Formula  Symmetry  Theory  Result
BeCd2Zn2Se5  #44  PET-MAD-S 1.6 (machine-learned potential)  K_0 58 GPa
Hf2CdN  #63  HSE06  V/N 16.5 Å3/atom